Calculated properties

* LN-type ZnTiO3: TASK calculated TASK band gap indirectness (E_dir − Eg) 0.06 eV
* La2Zn2O5 [#62]: TASK calculated TASK band gap indirectness (E_dir − Eg) 0.00 eV
* Cd4BeTe5 [#82]: TASK calculated TASK band gap indirectness (E_dir − Eg) 0.00 eV
* LiScBr4 [#10]: TASK calculated TASK band gap indirectness (E_dir − Eg) 0.02 eV
* BaZn2O3 [#36]: TASK calculated TASK band gap indirectness (E_dir − Eg) 0.00 eV
* Ag2SiSe3 [#36]: TASK calculated TASK band gap indirectness (E_dir − Eg) 0.29 eV
* delafossite YCuO2 [#166]: TASK calculated TASK band gap indirectness (E_dir − Eg) 0.08 eV
* LaAgF4 [P4/mmm]: TASK calculated TASK band gap indirectness (E_dir − Eg) 0.00 eV
* Sr3Ga2O6 [P1]: TASK calculated TASK band gap indirectness (E_dir − Eg) 0.00 eV
* Ca2SnO4 [#55]: TASK calculated TASK band gap indirectness (E_dir − Eg) 0.00 eV
* CaTi(SO4)3 [R3c]: TASK calculated TASK band gap indirectness (E_dir − Eg) 0.00 eV
* ilmenite-type CuVO3 [#148]: TASK calculated TASK band gap indirectness (E_dir − Eg) 0.04 eV